Computed values

Task: estimate the r2SCAN+rVV10 result for a neutral B atom on In's site in InP(110) clean surface (1.47 nm² supercell).
Answer: Bader charge of the B atom (in the top atomic layer) 0.43 e, Bader charge of the B atom (in the second atomic layer) 0.54 e, Bader charge of the B atom (in the third atomic layer) 0.54 e, Bader charge of the B atom (in the fourth atomic layer) 0.55 e and Bader charge of the B atom (in the sixth atomic layer) 0.54 e

Task: estimate the r2SCAN+rVV10 result for boron at an interstitial site (B(i)) in stibnite Sb2S3.
Answer: Bader charge of the B atom (defect charge +3) 1.58 e, Bader charge of the B atom (defect charge +1) 1.15 e and Bader charge of the B atom (defect charge -1) 1.18 e